Simulation summary

| Crystal | Space group | System | Theory | Result |
|---|---|---|---|---|
| ordered HgS0.875Se0.125 | No. 156 | - | LDA | volumetric mass density 7.889 g/cm³; avg. NN distance r_NN 2.527 Å; length of lattice vector a 4.139 Å; lattice parameter c 27.07 Å; average distance from the Hg site to its 4 nearest neighbors 2.536 Å |
| Ba2SnTiSe6 | No. 25 | - | PBE | E_f -1.2 eV/atom |
| ScAlO3 (scandium orthoaluminate) | No. 161 | -2.4% [0001] uniaxial strain | PBEsol | E_strain 4.063 meV/atom; σ_uniaxial (tensile > 0) -5.162 GPa |
| SnGeSSe | - | sheet, +2% biaxial strain in its plane | PBEsol | calculated E_g 1.1 eV |
| TlPbCl2Br | No. 51 | - | LDA | volume 33 Å^3/atom |
| ordered Ge0.375Si0.625 | No. 156 | (0001) in-plane biaxial strain of -1% | LDA | E_strain 2.877 meV/atom; average in-plane stress (tensile positive) -2.307 GPa |
| ordered NiGe0.125Si0.875 | No. 8 | (001) in-plane biaxial strain of -0.5% | PBEsol | length of lattice vector a 11.07 Å; unit-cell edge length b 6.652 Å; lattice parameter c 5.179 Å; volumetric mass density 6.435 g/cm³; avg. NN distance r_NN 2.271 Å; shortest Ni–neighbor distance in the first coordination shell 2.251 Å |
| TaNbMo2S8 | No. 6 | - | rev-vdW-DF2 | density of electronic states g(E) within roughly 0.4 eV on either side of the Fermi level 0.514 states/eV per atom |
| InGa2P3 | No. 156 | under biaxial strain of +1.5% in the (0001) plane, other dimensions fixed | HSE06@PBE | calculated E_g 1.6 eV |
| TaWS4 | No. 8 | +2.4% [100] uniaxial strain | PBE+D3(BJ) | length of lattice vector a 12.33 Å; unit-cell edge length b 3.224 Å; lattice parameter c 11.21 Å; volumetric mass density 7.453 g/cm³; avg. NN distance r_NN 2.429 Å; shortest W–neighbor distance in the first coordination shell 2.408 Å |
| Y3Sc2In3N8 | Cm | - | HSEsol | calculated E_g 2.1 eV |
| PtCoNi6 | P4/mmm | - | SCAN | net magnetization 0.9 Bohr magnetons per atom |